{"formula": "GeSi2O6", "sg": "C222", "xc": "HSEsol", "calculated E_g^dir [eV]": 6.372}
{"formula": "Ge3Si", "sg": "P-4m2", "case": "+0.75% uniaxial strain along [100]", "xc": "GFN1-xTB (tight binding)", "volume [Å³ per atom]": 23.8}
{"formula": "Cd5S3Se2", "sg": "Cm", "case": "+3% biaxial strain in the (001) plane, other dimensions held", "xc": "DFT (PBE)", "harmonic mean of the directional hole effective masses [m_0]": 0.217, "strain energy E_s [meV per atom]": 15.88, "direction-averaged in-plane stress σ_ip (positive for tension) [GPa]": 2.899}
{"formula": "TaW7", "sg": "P2/m", "xc": "DFT (PBEsol)", "E_form [eV/atom]": -0.05}
{"formula": "γ-CuBr", "sg": "F-43m", "xc": "DFT (PBE)", "calculated E_g^dir [eV]": 0.520, "measured": "band gap = 2.94 eV (cubic, 300 K, direct)"}
{"formula": "Bh-ordered CoPt", "xc": "DFT (PBE)", "DOS near E_F (about ±0.2 eV) [states/eV per atom]": 0.963, "mean Fermi speed [10⁵ m/s]": 3.784, "spin polarization ratio near the Fermi energy [%]": -62.85, "maximum spin magnetic moment on a single atom [μB]": 1.938, "measured": "CoPt (CuAuI type, P4/mmm): ordered moment = 1.6 μB (for Co, atomically ordered)"}
{"formula": "LuSi2NbO8", "sg": "I-4m2", "xc": "MACE-MPA-0+D3(BJ) (machine-learned potential)", "volume [Å³ per atom]": 11.0}
{"formula": "B4N3As", "sg": "P-6m2", "case": "on the lattice of B4N3P", "xc": "WC", "calculated band gap E_g [eV]": 0.31}